DFT results

r²SCAN+rVV10, for the best-conducting or the mean polarisation gives trigonal Sr14C38P7 (P-3, trigonal) (wavelength: 633, thickness: 10) a lowest plasmon energy for the most conductive or the average polarisation of 1.80 eV.
r²SCAN+rVV10, for the best-conducting or the mean polarisation predicts that tetragonal CaPd2CuAs (calcium palladium copper arsenide) (P4/nmm, tetragonal) has a lowest plasmon energy for the most conductive or the average polarisation of 13.21 eV.
r²SCAN, for the best-conducting or the mean polarisation predicts that V2RuSi (F-43m) has a lowest plasmon energy for the most conductive or the average polarisation of 20.54 eV.
r²SCAN, for the best-conducting or the mean polarisation gives tetragonal BaTi2P2O (P4/mmm, tetragonal) (remark: above a zero of ε1 at 0.58 eV that is too damped to count) a lowest plasmon energy for the most conductive or the average polarisation of 11.43 eV.